When Al5N3As2 in C2, no. 5 is calculated with r²SCAN, the E_f is -0.98 eV/atom.